Computed values

compound, space group, functional, result
CrRb2CsF6, P-1, r2SCAN+U, average volume per atom 19.6 Å³/atom
Zn2CaSrAs3, C2/m, r2SCAN, magnitude of e²qQ/h at the Ca site 0.553 MHz; highest Ca NQR frequency 0.116 MHz
AgNaBrCl, P-6m2, r2SCAN+rVV10, energy offset between the first and second valence bands 1.04 eV
CsPbBiTe3, P21/m, r2SCAN+rVV10, closest Pb–Te contact distance 2.99 angstrom; closest Bi–Te contact distance 3.05 angstrom; closest Cs–Te contact distance 3.75 angstrom
Rh5WMg4, P4/mmm, r2SCAN, average volume per atom 14.7 Å³/atom
Pt4Sr2Ge3Si, P-4m2, r2SCAN, zz component of the Sr electric-field-gradient tensor in its principal axis system 0.77 ×10²¹ V/m²; electric field gradient asymmetry η at the strontium nucleus 0.56; magnitude of e²qQ/h at the Sr site 5.69 MHz; highest Sr NQR frequency 0.925 MHz; zz component of the Si electric-field-gradient tensor in its principal axis system -2.80 ×10²¹ V/m²; electric field gradient asymmetry η at the silicon nucleus 0.00
C6H5ClN2O, P21/c, r2SCAN+rVV10, m_h* (13° from c) 3.6 m₀; hole effective mass along b 3.8 m₀; m* of holes at 13° from the normal to (100) 16 m₀
PtMn4Ti5, P4/mmm, r2SCAN, largest spin magnetic moment in an atom-centered sphere 2.22 μ_B